Computed values

* tetragonal SrZrPd2 (P4/mmm), neutral Zr vacancy, 32-atom supercell, elemental reference states: HSE06 hybrid DFT (remark: doubtful: it includes the strain energy of another functional's geometry) formation energy 2.86 eV
* monoclinic Mg2AgInS4(010) surface (Cm), 8.1 Å thick: AM05 (remark: doubtful: it includes the strain energy of another functional's geometry) surface energy 0.44 J/m²
* monoclinic Sn5S6Se4 (C2/m): PET-OMat-S+D3(BJ) (machine-learned potential) (remark: without LO-TO splitting) highest zone-center phonon frequency 314 cm⁻¹
* tetragonal AuZn4Ga (P4/mmm): HSE06 hybrid DFT (remark: doubtful: it includes the strain energy of another functional's geometry) formation energy -0.09 eV per atom
* tetragonal Y2Pt2Sn(100) surface (P4/mbm), 11.4 Å thick: GGA-PBEsol (remark: doubtful) density of states within about 0.2 eV of the Fermi level 0.488 states/eV per atom
* monoclinic PtNb2S4Se2 (C2/m), two-dimensional crystal, thickness 1 layer: rVV10 work function 5.38 eV
* monoclinic Hg3S2Se(010) surface (Cc), 12.7 Å thick: rMS-RPBEl electron affinity 4.78 eV
* rhombohedral AuOCl (gold(III) oxide chloride) (R-3), H-on-O substitution, substitution level 1/12: N12 (remark: doubtful: it includes the strain energy of another functional's geometry) substitution energy 1.26 eV
* Mg2CeNi9 (R-3m), Co substituting for Ni (site 1 of 3), 1 in 36: GGA-PBEsol lattice constant a 4.782 Å, lattice constant c 23.43 Å, mean distance from the doped site to its 6 nearest neighbours 2.351 Å, change in volume per atom -0.042 %
* trigonal CrMoCN(11-20) surface (P3m1), 4.2 Å thick: r2SCAN meta-GGA work function 4.19 eV
* Ga4N3P (R3m), (11-20) surface, 5.0 Å film: HSE06 hybrid DFT (remark: doubtful: it includes the strain energy of another functional's geometry) surface energy 1.09 J/m²
* tetragonal Mg3Au4Zn(110) surface (P4/mmm), 6.9 Å thick: r2SCAN+SOC (remark: doubtful: it includes the strain energy of another functional's geometry) surface energy 0.89 J/m²